| Formula | Case | Theory | Result |
|---|---|---|---|
| VO(OH)3(H2O)⁻ (aq) | distorted trigonal bipyramidal, doublet | ωB97M-V/SMD//B3LYP-D4 with no outer waters | Wiberg bond index (WBI) of the V–oxo bond 1.76; minimum vanadium–hydroxide Wiberg bond index 0.61; largest V–hydroxide Wiberg bond order 0.62; Wiberg index of the vanadium–water bond 0.23 |
| [VO(OH)(H2O)4]²⁺(aq) | geometry: octahedral, multiplicity: 1 | ωB97M-V/SMD//B3LYP-D4 with no outer waters | Wiberg bond index (WBI) of the V–oxo bond 2.24; WBI(V–OH) 1.22; V–O_w Wiberg bond index (min) 0.18; largest V–water Wiberg bond order 0.40 |